DFT results

crystal; theory; d(Hf–Cl) of the new bond in the first product [Å]; Hf-Cl Mayer BO (bond formed, product 1); q_Hirshfeld(Hf) in product 1 [e]; Ti-I bond length in the second product (bond formed by the reaction) [Å]; Mayer bond index for the Ti-I bond formed in the second product; Hirshfeld (stockholder) charge on the second product's Ti atom [e]
metathesis reaction HfI4 + TiCl4 → HfClI3 + TiCl3I in the gas phase; ωB97X-D3(BJ); 2.31; 1.20; 0.45; 2.50; 1.30; 0.36